First-principles data

| formula | case | functional | remark | segregation energy E_seg, referenced to the lowest-energy site in bulk Ru (negative means segregation is favorable) [eV] |
|---|---|---|---|---|
| interstitial C at the asymmetric 53-degree grain boundary (12 -10 -2 3)/(-4 -6 10 13) in hcp Ru | MLFF-screened site, rank 64 out of 123 counting from the most stable, areal solute concentration 0.77 atoms/nm² | r2SCAN | not checked against measurements | -0.37 |